When BaCdP in #12 is calculated with hybrid DFT (HSE06), the theoretical least direct gap is 1.12 eV and the theoretical band gap with spin-orbit coupling is 0.87 eV.